## OH-terminated α-Al2O3(0001) with 15.3 bridging OH nm⁻², band of the O-H stretch of hydrogen-bonded OH bonded to two Al (the higher in wavenumber of 2 such; one mode per cell) at the reacting site before the step O-SiMe3* + ZnEt2 → O-ZnEt* + SiMe3Et (earlier: SiMe3(NMe2) binds at O-H and loses NMe2 as HNMe2), slab model with a cell area of 1.4 nm²
r²SCAN+rVV10 results
remark: such values missed their lab check in r2SCAN+rVV10
harmonic vibrational frequency: 3861 1/cm
ω_harm (D in place of H): 2809 1/cm

## hydroxylated monoclinic HfO2(001) (bridging OH density 7.6 nm⁻²), band of the bend of OH bonded to two Hf (the 2nd highest in wavenumber of 4 such; 2 modes per cell) at the reacting site before the step O-H* + (O)2HfCl2* → (O)3HfCl* + HCl (earlier: HfCl4 binds at O-H and loses Cl as HCl, then the grafted group loses Cl as HCl to another O-H; one surface proton had also moved), slab model with a cell area of 1.1 nm²
r²SCAN+rVV10 results
remark: such values missed their lab check in r2SCAN+rVV10
intensity-weighted band centre (harmonic): 789 1/cm
ω_harm (D in place of H): 589 1/cm

## amorphous SiO2 with 4.1 OH per nm², band of the O-H stretch of hydrogen-bonded OH bonded to Si (the highest in wavenumber of 3 such; one mode per cell) at the reacting site after the step O-H* + SiMe3(OMe) → O-SiMe2(OMe)* + CH4, 1.5 nm² cell
r²SCAN+rVV10 results
remark: such values missed their lab check in r2SCAN+rVV10; one small patch, and a learned potential made the glass; the product may have lower forms
harmonic vibrational frequency: 3476 1/cm
ω_harm (D in place of H): 2531 1/cm

## (111)-oriented silicon with hydrogen surface termination outside the reaction site, band of the antisymmetric Si-Cl stretch of Cl bonded to Si (one mode per cell) at the reacting site after the step SiHCl3(g) → SiHCl2* + Cl* (at two neighbouring top atoms (bare Si and bare Si)), slab model with a cell area of 1.2 nm²
r²SCAN+rVV10 results
remark: the product may have lower forms
harmonic vibrational frequency: 566 1/cm

## Ru(0001), with a quarter layer of O in hcp hollows (2×2), band of the umbrella of CH3 bonded to N (mixed with the antisymmetric deformation of CH3 bonded to N; 8 modes per cell) at the reacting site after the step Ti(NMe2)4 → Ti(NMe2)3* + NMe2*, slab model with a cell area of 1.0 nm²
rev-vdW-DF2 results
remark: such values missed their lab check in r2SCAN+rVV10; the product may have lower forms
intensity-weighted band centre (harmonic): 1386 1/cm

## (0001) surface of β-Si3N4 bearing 6.0 NH2 and 6.0 NH per square nanometer, band of the C-C stretch of CH2 bonded to C and Ru (mixed with the C-C stretch of CH3 bonded to C; the lower in wavenumber of 2 such; one mode per cell) at the reacting site after the step Ru(dmbd)(CO)3 → Ru(dmbd)(CO)2* + CO (dmbd = 2,3-dimethylbutadiene), slab model with a cell area of 1.5 nm²
r²SCAN+rVV10 results
remark: such values missed their lab check in r2SCAN+rVV10; the product may have lower forms
harmonic vibrational frequency: 1272 1/cm
ω_harm (D in place of H): 1300 1/cm

## zinc-blende GaAs (F-43m), Ga on As's site next to Si on As's site, charge -1, Cs symmetry, local vibrational mode: the highest of 3
r2SCAN meta-GGA results
remark: the structure may be metastable in r2SCAN; a nearby empty level may soften the modes too much
harmonic frequency: 390 1/cm
ω_harm (64-site cell, 1 k-point): 390 1/cm
wavenumber ν̃ in the harmonic approximation (Si-30 replacing Si-28 on the defect's Si site): 379 1/cm

## bare Rh(111), gain peak (mostly the C-H stretch of CH bonded to two C and Ru) in the infrared difference spectrum (after less before, reacting groups only, field normal to the surface, 20 cm-1 line width) of the step RuCp2 → Ru(C5H5)* + C5H5*, 1.0 nm² cell
r²SCAN+rVV10 results
remark: such values missed their lab check in r2SCAN+rVV10; the product may have lower forms
harmonic vibrational frequency: 3239 1/cm

## zinc-blende GaSb (F-43m), S on Sb's site, charge +1, Td symmetry, local vibrational mode: the only one, mostly of atoms other than the defect's S, in a phonon gap
HSE06 at r²SCAN's lattice results
remark: its lab check passed, but had no case like this
ω_harm (64-site cell, 1 k-point): 173 1/cm

## Si0.5Ge0.5(100), with OH on each dimer's Si and H on its Ge, on alternate sides of the row, band of the Si-O stretch of OH bonded to Si (mixed with the bend of OH bonded to Si; motion of the slab's own bonds; the higher in wavenumber of 2 such; 3 modes per cell) at the reacting site before the step O-H* + HfCl4 → O-HfCl3* + HCl, slab model with a cell area of 1.2 nm²
r²SCAN+rVV10 results
remark: one random arrangement of the alloy
intensity-weighted band centre (harmonic): 882 1/cm
ω_harm (D in place of H): 746 1/cm

## C-type Y2O3, Al_Y–Al_Y center, charge 0, C1 symmetry, local vibrational mode: the highest of 3, mainly a stretch of O-Al
PBEsol at r²SCAN's lattice results
remark: its lab check passed, but had no case like this; the structure may be metastable in r2SCAN
harmonic frequency: 631 1/cm

## amorphous InGaZnO4 with 6.9 OH per nm², band of the antisymmetric Mo-O stretch of O bonded to Mo (one mode per cell) at the reacting site before the step O-MoO2Cl* + H2O → O-MoO2(OH)* + HCl (earlier: MoO2Cl2 binds at O-H and loses Cl as HCl), 1.2 nm² cell
DFT (PBEsol) results
remark: such values missed their lab check in r2SCAN+rVV10; one small patch, and a learned potential made the glass
harmonic vibrational frequency: 915 1/cm